First-principles data

At the TASK level, AsOF (Cc, no. 9) (+3% biaxial strain in the (100) plane) shows an electron effective mass of 1.06 m_e.
At the PBEsol level, sodium zinc arsenate (NaZnAsO4) (I-4, no. 82) shows a volume of 14 Å³/atom.
At the LDA level, Co2PtAl4 (R3m, no. 160) (R3m order with 75% unlike pairs) shows a density of states within about 0.4 eV of the Fermi level of 0.453 states/eV per atom.
According to r²SCAN, Ni8Bi2P (Immm) has a volume of 13 Å³/atom.
At the rVV10 level, VHf2SeS5 (Cm, no. 8) shows a calculated band gap of 0.0 eV.
According to HSE06, GdAgAl4Ge2 (R-3m, no. 166) has a magnetic moment of 0.9 μB/atom.
At the PBEsol level, Mo3Au2 (I4/mmm, no. 139) (on the lattice of Nb3Au2) shows a calculated band gap of 0.0 eV.
According to r²SCAN, InGa3Al4N8 (P3m1, no. 156) has a volume of 11 Å³/atom.
According to PET-OMat-S (machine-learned potential), Ba4MgIn3 (R-3m, no. 166) has an elastic constant C44 of 9.44 GPa, a Poisson's ratio (Hill average) of 0.281, a longitudinal speed of sound in a polycrystal of 2.760 km/s, a transverse speed of sound in a polycrystal of 1.524 km/s and an elastic Debye temperature of 148.3 K.
According to r2SCAN+rVV10, AuZnBi (Cmcm, no. 63) has a volume of 22 Å³/atom.
According to vdW-DF, Pb5HgS3Te3 (P3m1, no. 156) has a formation energy of -0.5 eV/atom.
At the WC level, MnFe3Ni8 (Fmmm, no. 69) (remark: doubtful: it includes the strain energy of another functional's geometry) shows a formation energy of 0.0 eV/atom.
At the LDA level, zirconium monosilicide (ZrSi) (Cmmm, no. 65) shows a density of states within about 0.2 eV of the Fermi level of 0.462 states/eV per atom and a mean Fermi velocity of 4.871 10⁵ m/s.
According to PBE0-1/3, NaScAs2O7 (C2, no. 5) (+2% biaxial strain in the (001) plane, other dimensions held) has a calculated band gap of 7.2 eV.
According to PBEsol, Zr3Nb3Ge2Si (P-62m) has a formation energy of -0.5 eV/atom.
According to r²SCAN, Co5RuAl6 (Cmmm, no. 65) has a density of states within about 0.4 eV of the Fermi level of 0.275 states/eV per atom, a shear modulus (Hill average) of 142.0 GPa, a Young's modulus (Hill average) of 345.0 GPa, a Poisson's ratio (Hill average) of 0.215, a longitudinal speed of sound in a polycrystal of 7.678 km/s and a transverse speed of sound in a polycrystal of 4.626 km/s.